Calculated properties

At the HSE06 with spin–orbit coupling level, Bi₃AsS₆ in No. 36 shows an intrinsic carrier concentration n_i at T = 600 K of 7.2e+14 per cm³.